Calculated properties

Formula; Space group; System; Functional; Result
Cd2SiTe4; I-4, No. 82; -; DFT (r2SCAN); net moment 0.00 μB/atom
LiPd3(1 1 1) surface; Pm-3m, No. 221; sites: 1; RPA, on RPBE's structures; adsorption energy of S in the RPA -1.80 eV